Simulation summary

DFT-r2SCAN gives BaAu2GeS4 (Pban) a net moment of 0.00 μB per atom. DFT-r2SCAN gives YBeZrN3 (Cmcm) (no spin) a volume of 11.7 Å³ per atom. DFT-r2SCAN gives MnFe2Pd (P4/mmm) a net moment of 2.50 μB per atom. r²SCAN+U gives ammonium trifluorocuprate(II) (Fdd2) a largest atomic moment of 0.80 μB, a magnetisation of 0.00 T and a lead of parallel spins over the best other order of -41 meV per magnetic atom.